With PBEsol on r2SCAN geometries, we obtain for the recoil ejection of HfF4 from the surface of HfO2(-111) (monoclinic), bare then modified, O ⟶ 2 F at 5.3 nm⁻² (HfF4 with its bridging ligands kicked collectively along the outward normal, 3 Hf–O + 1 Hf–F + 4 F–Hf bonds to the surface, Hf depth 1.86 Å below the top atom, cell area 1.31 nm², 0 K) (remark: not checked against measurements) an unrelaxed binding energy of HfF4 (cost of removal as a neutral unit, all atoms fixed) of 14.94 eV.
Calculations on the recoil ejection of OSiF2(OH) from the surface of amorphous SiO2 bearing free OH, reconstructed and then loaded with 5.5 HF per square nanometre (center-of-mass impulse on OSiF2(OH) along the outward normal, with its O atom 2.54 Å below the highest atom and 1 O-Si bond to the substrate, cell area 1.45 nm², T = 0 K) with r2SCAN meta-GGA (remark: not checked against measurements; a learned potential made the glass) yield an unrelaxed binding energy of OSiF2(OH) (cost of removal as a neutral unit, all atoms fixed) of 7.58 eV.
Calculations on the recoil ejection of F from the surface of rearranged form of amorphous Al2O3 with F (kick along the outward normal to the F atom, which has 2 F-Al bonds to the surface and lies 1.58 Å below the highest atom, 1.11 nm² cell at 0 K) with r2SCAN meta-GGA (remark: not checked against measurements; a learned potential made the glass) yield a single-point removal energy of neutral F with no geometry optimization of 7.66 eV.
With PBEsol on r2SCAN geometries, we obtain for the recoil ejection of Al from the surface of initially adsorbate-free Al(100) slab with F added at an areal density of 0.8 nm⁻² (Al kicked along the outward surface normal, bonded to the surface by 8 Al-Al and 1 Al-F bonds, 1.16 Å beneath the topmost atom, 1.27 nm² supercell, T = 0 K) (remark: the same calculation in r2SCAN missed its lab check on differences between elements' cohesive energies) a single-point removal energy of neutral Al with no geometry optimization of 4.67 eV.
Calculations on the recoil ejection of Ru from the surface of pristine Ru(10-10) (kick along the outward normal to Ru, 10 Ru-Ru bonds to the surface, 0.68 Å below the highest atom, 0.92 nm² cell at 0 K) with RPBE on r2SCAN geometries (remark: the same calculation in r2SCAN missed its lab check on differences between elements' cohesive energies) yield a single-point removal energy of neutral Ru with no geometry optimization of 7.50 eV.
With r2SCAN meta-GGA, we obtain for the recoil ejection of MoCl3 from the surface of 2D MoS2 (one layer) with added Cl at 2.9 nm⁻² (1.40 nm² cell, 0 K, initial velocity along the outward normal given to the whole MoCl3 unit, which is anchored by 2 Mo-S bonds and whose Mo sits 2.06 Å below the top atom) (remark: not checked against measurements) an unrelaxed binding energy of MoCl3 (cost of removal as a neutral unit, all atoms fixed) of 3.62 eV.
Calculations on the recoil ejection of WO from the surface of initially bare W(110), then modified (added O: 1.2 per nm²) (kick along the outward normal to the group WO as a whole with ligands that it shared with its neighbours, which has 10 W-W and 2 O-W bonds to the surface and whose W lies 1.16 Å below the highest atom, 0.85 nm² cell at 0 K) with r2SCAN+rVV10 on r2SCAN geometries (remark: the same calculation in r2SCAN missed its lab check on differences between elements' cohesive energies) yield an unrelaxed binding energy of WO (cost of removal as a neutral unit, all atoms fixed) of 13.17 eV.
With HSE06 on r2SCAN geometries, we obtain for the recoil ejection of O from the surface of fluorinated bixbyite In2O3(111) (3.4 bridging F nm⁻²) (1.78 nm² cell at 0 K, O with 3 O-In bonds to the surface lying 0.63 Å below the highest atom, kick at 25° from the outward normal and a random open azimuth) (remark: not checked against measurements) a single-point removal energy of neutral O with no geometry optimization of 6.05 eV.
With r2SCAN meta-GGA, we obtain for the recoil ejection of InF from the surface of initially bare amorphous InGaZnO4, then modified (added HF: 7.7 per nm²) (kick along the outward normal to the group InF as a whole, which has 3 In-O and 2 In-F bonds to the surface and whose In lies 1.80 Å below the highest atom, 1.16 nm² cell at 0 K) (remark: not checked against measurements; a learned potential made the glass) an unrelaxed binding energy of InF (cost of removal as a neutral unit, all atoms fixed) of 9.38 eV.
With PBEsol on r2SCAN geometries, we obtain for the recoil ejection of N from the surface of bare cubic TaN(100) (kick 50° from the outward normal at a random open azimuth to the N atom, which has 5 N-Ta bonds to the surface and is outermost, 0.77 nm² cell at 0 K) (remark: not checked against measurements) a single-point removal energy of neutral N with no geometry optimization of 8.16 eV.
With HSE06 on r2SCAN geometries, we obtain for the recoil ejection of H from the surface of H-terminated Si(111) (one H per surface Si) after addition of 3.5 HF per nm² (outward normal impulse on an outermost hydrogen atom bound to 1 surface silicon atom, 1.15 nm² simulation cell at 0 K) (remark: the same calculation in r2SCAN missed its lab check on differences between elements' cohesive energies) a single-point removal energy of neutral H with no geometry optimization of 3.84 eV.
Calculations on the recoil ejection of F from the surface of fluorinated anatase TiO2(001), with 4.7 terminal F per nm² (outward normal impulse on an outermost fluorine atom bound to 1 surface titanium atom, 1.28 nm² simulation cell at 0 K) with RPBE on r2SCAN geometries (remark: not checked against measurements) yield a single-point removal energy of neutral F with no geometry optimization of 5.51 eV.
With r2SCAN+rVV10 on r2SCAN geometries, we obtain for the recoil ejection of F from the surface of initially bare Ge(100), with buckled dimers (p(2×2)), then modified (added HF: 0.8 per nm²) (kick along the outward normal to the F atom, which has 1 F-Ge bond to the surface and is outermost, 1.28 nm² cell at 0 K) (remark: the same calculation in r2SCAN missed its lab check on differences between elements' cohesive energies) a single-point removal energy of neutral F with no geometry optimization of 4.90 eV.
Calculations on the recoil ejection of GaCl from the surface of rearranged form of bare β-Ga2O3(010), then modified (O replaced by 2 Cl: 0.7 per nm²) (GaCl kicked as a unit along the outward surface normal, shared ligands included, bound by 3 Ga-O and 1 Cl-Ga bonds, Ga 0.93 Å below the topmost atom, 1.37 nm² supercell, T = 0 K) with RPBE on r2SCAN geometries (remark: not checked against measurements) yield an unrelaxed binding energy of GaCl (cost of removal as a neutral unit, all atoms fixed) of 6.19 eV.
Calculations on the recoil ejection of Cl from the surface of initially bare monoclinic ZrO2(-111), then modified (O replaced by 2 Cl: 0.8 per nm²) (kick along the outward normal to the Cl atom, which has 2 Cl-Zr bonds to the surface and lies 0.16 Å below the highest atom, 1.33 nm² cell at 0 K) with RPBE on r2SCAN geometries (remark: not checked against measurements) yield a single-point removal energy of neutral Cl with no geometry optimization of 4.97 eV.
Calculations on the recoil ejection of MoCl from the surface of initially adsorbate-free Mo(110) slab with Cl added at an areal density of 3.6 nm⁻² (kick along the outward normal to the group MoCl as a whole with ligands that it shared with its neighbours, which has 10 Mo-Mo and 2 Cl-Mo bonds to the surface and whose Mo lies 1.92 Å below the highest atom, 0.84 nm² cell at 0 K) with RPBE on r2SCAN geometries (remark: the same calculation in r2SCAN missed its lab check on differences between elements' cohesive energies) yield an unrelaxed binding energy of MoCl (cost of removal as a neutral unit, all atoms fixed) of 7.74 eV.
Calculations on the recoil ejection of SiO from the surface of initially bare β-Si3N4(10-10), then modified (2 N replaced by 3 O: 6.0 per nm²) (kick along the outward normal to the group SiO as a whole with ligands that it shared with its neighbours, which has 3 Si-O and 1 O-Si bonds to the surface and whose Si lies 2.42 Å below the highest atom, 1.32 nm² cell at 0 K) with PBEsol on r2SCAN geometries (remark: not checked against measurements) yield an unrelaxed binding energy of SiO (cost of removal as a neutral unit, all atoms fixed) of 16.71 eV.